Computed values

With DFT-LDA, we obtain for the (110) surface of tetragonal Co4NiAl5 intermetallic [P4/mmm] (4.0 Å slab) an electronic density of states near the Fermi level (within about 0.2 eV) of 1.187 states/eV per atom.

With OFR2, we obtain for tetragonal Ag5F4S(110) surface [I4/m] (11.0 Å slab) an electronic density of states near the Fermi level (within about 0.2 eV) of 0.448 states/eV per atom.

With HISS, we obtain for the (100) surface of tetragonal Fe4Ni5 intermetallic [I4/mmm] (11.3 Å slab) an electronic density of states near the Fermi level (within about 0.2 eV) of 0.147 states/eV per atom, a DOS spin polarization near EF of 29.31 % and a maximum local spin moment of 3.343 Bohr magnetons.

With r²SCAN+SOC, we obtain for Sr2LaRh [R3m] an electronic density of states near the Fermi level (within about 0.2 eV) of 0.704 states/eV per atom and a mean Fermi velocity ⟨vF⟩ of 2.728 10⁵ m/s.

Calculations on a (110)-oriented film of Hf2NbGa intermetallic (around 7 angstroms thick, outermost gallium swapped out for zinc) with r²SCAN (remark: doubtful) yield an electronic density of states near the Fermi level (within about 0.2 eV) of 0.953 states/eV per atom.

With PBEsol+SOC, we obtain for tetragonal cobalt silicide Co3Si(101) surface [I4/mcm] (4.0 Å slab) an electronic density of states near the Fermi level (within about 0.2 eV) of 1.249 states/eV per atom, a maximum local spin moment of 1.378 Bohr magnetons and a magnitude of the largest atomic orbital magnetic moment of 0.066 Bohr magnetons.

Calculations on a (101)-oriented film of Ti2Ni intermetallic (≈14-Å-thick layer, film plane {310} in the underlying cubic frame, outermost Ti exchanged for Zr) with r²SCAN yield an electronic density of states near the Fermi level (within about 0.2 eV) of 0.850 states/eV per atom.

With r²SCAN, we obtain for the (110) surface of tetragonal Mg3Sc4Al intermetallic [P4/mmm] (9.9 Å slab) an electronic density of states near the Fermi level (within about 0.2 eV) of 1.191 states/eV per atom.

Calculations on a (110)-oriented film of Sc2PdCu2 intermetallic (approximately 12 Å thick, indexed in the unit cell of the ordered structure) with HSE yield an electronic density of states near the Fermi level (within about 0.2 eV) of 0.462 states/eV per atom.

With MS-PBEl, we obtain for the (100) surface of Ca2Pd3Sb2 [C2/m] (9.9 Å film) an electronic density of states near the Fermi level (within about 0.2 eV) of 0.484 states/eV per atom.

With r²SCAN, we obtain for hexagonal BiN2STi4 [P-6m2] an electronic density of states near the Fermi level (within about 0.2 eV) of 0.494 states/eV per atom.

With DFT-LDA, we obtain for Ni3Fe [P4/mmm] an electronic density of states near the Fermi level (within about 0.2 eV) of 1.181 states/eV per atom, a mean Fermi velocity ⟨vF⟩ of 2.765 10⁵ m/s, a DOS spin polarization near EF of -71.62 % and a maximum local spin moment of 2.725 Bohr magnetons. As measured, Ni3Fe (Cu3Au type, Pm-3m) has an ordered moment of 2.99 μB (for Fe, ordered state).

With GGA-PBEsol, we obtain for a (110) film of MnAu8Cu2 (about 8 Å thick (on the ordered crystal's own axes), with Hg for the outermost Au) an electronic density of states near the Fermi level (within about 0.2 eV) of 0.397 states/eV per atom and a maximum local spin moment of 4.108 Bohr magnetons.

With r²SCAN, we obtain for tetragonal hafnium tantalum nitride HfTa2N(100) surface [P4/nmm] (8.1 Å slab) (remark: doubtful) an electronic density of states near the Fermi level (within about 0.2 eV) of 0.648 states/eV per atom.

Calculations on CaPdBi [F-43m] with r²SCAN yield an electronic density of states near the Fermi level (within about 0.2 eV) of 0.688 states/eV per atom and a mean Fermi velocity ⟨vF⟩ of 4.935 10⁵ m/s.

With HSE, we obtain for the (110) surface of Sc3RuPt2 [P4/mmm] (9.3 Å film) (remark: doubtful) an electronic density of states near the Fermi level (within about 0.2 eV) of 0.383 states/eV per atom.

Calculations on the (100) surface of Sc5GeTe5 [C2/m] (18.1 Å film) with HISS yield an electronic density of states near the Fermi level (within about 0.2 eV) of 0.310 states/eV per atom.

With r²SCAN+D3(BJ)-ATM, we obtain for the (001) surface of orthorhombic Pd4Au3 intermetallic [Immm] (9.9 Å slab) an electronic density of states near the Fermi level (within about 0.2 eV) of 1.032 states/eV per atom.

Calculations on orthorhombic zirconium iridium silicide ZrIr2Si(001) surface [Cmcm] (6.9 Å slab) with GGA-PBEsol yield an electronic density of states near the Fermi level (within about 0.2 eV) of 0.824 states/eV per atom.

With HISS, we obtain for the (10-10) surface of hexagonal Y2Ir3Ga intermetallic [P63/mmc] (14.2 Å slab) an electronic density of states near the Fermi level (within about 0.2 eV) of 0.448 states/eV per atom.

With DFT-LDA, we obtain for orthorhombic titanium ruthenium cobalt silicide Ti2RuCoSi2(100) surface [Pmn21] (7.6 Å slab) an electronic density of states near the Fermi level (within about 0.2 eV) of 0.889 states/eV per atom.

With GGA-PBEsol, we obtain for tetragonal Ta5Mo2 intermetallic [I4/mmm] an electronic density of states near the Fermi level (within about 0.2 eV) of 0.989 states/eV per atom, a polycrystalline shear modulus in the Voigt-Reuss-Hill approximation of 67.21 GPa, a VRH Young's modulus of 183.5 GPa, a second-order elastic constant C11 of 340.7 GPa, a second-order elastic constant C12 of 172.1 GPa and a second-order elastic constant C13 of 173.2 GPa.

Calculations on a (100)-oriented film of Pd5Ni7 intermetallic (film thickness ca. 12 Å, Miller–Bravais indices {10-12} in the hexagonal parent, Pt substitution at the outermost Pd positions) with GGA-PBEsol yield an electronic density of states near the Fermi level (within about 0.2 eV) of 1.697 states/eV per atom, a DOS spin polarization near EF of -75.78 % and a maximum local spin moment of 0.882 Bohr magnetons.

Calculations on a (001)-oriented film of FeCoNi intermetallic (thickness t ≈ 11 Å (ordered-cell indices), Cu substitution at the outermost Fe sites) with GGA-PBEsol yield an electronic density of states near the Fermi level (within about 0.2 eV) of 0.994 states/eV per atom, a DOS spin polarization near EF of -65.50 % and a maximum local spin moment of 2.512 Bohr magnetons.

With HSE, we obtain for rhombohedral Zr6RuIn intermetallic [R-3] an electronic density of states near the Fermi level (within about 0.2 eV) of 0.821 states/eV per atom.

With r²SCAN, we obtain for tetragonal zirconium gold germanide Zr2AuGe2(100) surface [P4/mbm] (6.8 Å slab) an electronic density of states near the Fermi level (within about 0.2 eV) of 0.738 states/eV per atom.

Calculations on tetragonal barium cobalt silicide BaCo2Si2(101) surface [I4/mmm] (11.1 Å slab) with GGA-PBEsol yield an electronic density of states near the Fermi level (within about 0.2 eV) of 0.518 states/eV per atom.

Calculations on Nb2Ir2In [P4/mbm] with GGA-PBEsol yield an electronic density of states near the Fermi level (within about 0.2 eV) of 0.522 states/eV per atom.

With HSE, we obtain for a (100)-oriented film of zirconium monosulfide (approximately 9 Å thick) an electronic density of states near the Fermi level (within about 0.2 eV) of 0.421 states/eV per atom.

Calculations on tetragonal W2Rh3Zn intermetallic [P4/mmm] with GGA-PBEsol yield an electronic density of states near the Fermi level (within about 0.2 eV) of 0.534 states/eV per atom, a polycrystalline shear modulus in the Voigt-Reuss-Hill approximation of 136.0 GPa, a VRH Young's modulus of 348.7 GPa, a second-order elastic constant C11 of 518.0 GPa, a second-order elastic constant C12 of 110.4 GPa and a second-order elastic constant C13 of 199.2 GPa.

Calculations on orthorhombic titanium rhodium silicide TiRhSi(100) surface [Pnma] (6.2 Å slab) with r²SCAN+SOC yield an electronic density of states near the Fermi level (within about 0.2 eV) of 0.575 states/eV per atom.

Calculations on tetragonal calcium platinum palladium phosphide Ca2Pt2Pd2P3(100) surface [I-4m2] (4.1 Å slab) with HSE yield an electronic density of states near the Fermi level (within about 0.2 eV) of 0.375 states/eV per atom.